At the DFT-PBEsol level, V4AlS8 [F-43m] (remark: doubtful: the average over energy may be far from the value at the Fermi level itself, and can even change the other way) shows a degree of spin polarisation around EF of -16.17 %.

At the DFT-PBEsol level, Fe2Co2Ni [R3m] shows a degree of spin polarisation around EF of -38.57 % and a max. atomic spin moment ms of 2.409 Bohr magnetons.